Q: What does SevenNet-l3i5 (machine-learned potential) give for orthorhombic PtV5 (No. 65)?
A: The lowest zone-center optical phonon frequency (negative if imaginary) is 73.39 cm⁻¹.